Computed values

We ran r2SCAN+rVV10 on Mg-doped polar orthorhombic ZrO2 (Pca2₁) with Mg on 3.12% of cation sites and charge-compensating vacancies on 1.56% of O sites (coherent with the (001) plane of the polar phase at 0% biaxial strain, in its own most stable orientation, one SQS supercell (Zr31MgO63)) and found that its ECN(Mg) is 5.5, its average length of bonds to Mg is 2.108 angstrom, its ECN(Zr) is 6.7, its average length of bonds to Zr is 2.143 angstrom, its ECN(O) is 3.4 and its average length of bonds to O is 2.141 angstrom. We ran r2SCAN+rVV10 on tetragonal (P42/nmc) Hf0.5Zr0.5O2:Mg with Mg at a cation-site fraction of 3.12% and compensating V_O at an O-site fraction of 1.56% (coherent with the (111) plane of the polar phase at 0% biaxial strain, in its own most stable orientation, one SQS supercell (Zr16Hf15MgO63)) and found that its ECN(Mg) is 4.8, its average length of bonds to Mg is 2.080 angstrom, its ECN(Hf) is 6.6, its average length of bonds to Hf is 2.135 angstrom, its ECN(Zr) is 6.6 and its average length of bonds to Zr is 2.153 angstrom. We ran r2SCAN+rVV10 on polar orthorhombic (Pca21) HfO2 with Mg on 3.12% of the cation sites and compensating vacancies on 1.56% of the O sites (clamped to the polar phase's (111) plane at -2% biaxial strain, in its own lowest orientation, one quasi-random Hf31MgO63 cell) and found that its ECN(Mg) is 5.6, its average length of bonds to Mg is 2.081 angstrom, its ECN(Hf) is 6.7, its average length of bonds to Hf is 2.115 angstrom, its ECN(O) is 3.4 and its average length of bonds to O is 2.113 angstrom. We ran r2SCAN+rVV10 on tetragonal (P42/nmc) Hf0.5Zr0.5O2:Mg with Mg at a cation-site fraction of 6.25% and compensating V_O at an O-site fraction of 3.12% (coherent with the (111) plane of the polar phase at 0% biaxial strain, in its own most stable orientation, one SQS supercell (Hf15Zr15Mg2O62)) (remark: the tetragonal cell is distorted, and is tetragonal only on average) and found that its ECN(Mg) is 5.1, its average length of bonds to Mg is 2.051 angstrom, its ECN(Hf) is 6.5, its average length of bonds to Hf is 2.127 angstrom, its ECN(Zr) is 7.0 and its average length of bonds to Zr is 2.161 angstrom.